First-principles data

| formula | space group | case | theory | isomer shift against InSb (Sb) [mm/s] | quadrupole coupling (Sb) [mm/s] | field gradient Vzz (Sb) [×10²¹ V/m²] | field gradient's asymmetry (Sb) |
|---|---|---|---|---|---|---|---|
| monoclinic BiNa₂SbS₄ | P2/m | 121Sb Mössbauer spectrum | r²SCAN | -9.19 | -0.60 | 1.37 | 0.19 |